Q: What does HSE06 hybrid DFT give for a Ta_i center in α-Al2O3 (charge -1, spin 1, about C1 symmetry, nucleus: Ta with 5 O at 2.14 to 2.23 Å and 2 Al at 2.34 Å, part of the defect and with the most spin) (remark: transition-metal guests' couplings missed their lab check; this charge is never the stable one; the ground state is unsure; the orbital term is left out, and may be large; the isotropic part lacks core polarization; in a test radical the isotropic part was over 25% off the all-electron value)?
A: The ¹⁸¹Ta anisotropic hyperfine parameter b (A∥ = a + 2b) is -8.36 MHz.

Q: What does r2SCAN on HSE06 geometries give for an Al_Hf-Ta_Hf pair in monoclinic HfO2 (charge -1, spin 1/2, about C1 symmetry, nucleus: Ta with 7 O at 2.02 to 2.23 Å, part of the defect and with the most spin) (remark: transition-metal guests' couplings missed their lab check; the orbital term is left out, and may be large; the isotropic part lacks core polarization; in a test radical the isotropic part was over 25% off the all-electron value)?
A: The ¹⁸¹Ta anisotropic hyperfine parameter b (A∥ = a + 2b) is 65.7 MHz.

Q: What does HSE06 hybrid DFT give for a Ta_Hf-Y_Hf pair in ordered Hf0.5Zr0.5O2 (No. 7) (polar orthorhombic phase, Hf and Zr in alternate (001) planes, charge +1, spin 1/2, about C1 symmetry, nucleus: Ta with 7 O at 1.93 to 2.20 Å, part of the defect, 4.32 Å from the atom with the most spin) (remark: transition-metal guests' couplings missed their lab check; a lower, rearranged state exists; the isotropic part lacks core polarization; in a test radical the isotropic part was over 25% off the all-electron value)?
A: The ¹⁸¹Ta anisotropic hyperfine parameter b (A∥ = a + 2b) is 0.36 MHz.

Task: estimate the r2SCAN on HSE06 geometries result for a Ta_Ga center in wurtzite GaN (No. 186) (charge +1, spin 1/2, about Cs symmetry, nucleus: Ta with 4 N at 1.98 to 2.05 Å, part of the defect and with the most spin) (remark: transition-metal guests' couplings missed their lab check; the orbital term is left out, and may be large; the isotropic part lacks core polarization; in a test radical the isotropic part was over 25% off the all-electron value).
Answer: ¹⁸¹Ta anisotropic hyperfine parameter b (A∥ = a + 2b) 45.7 MHz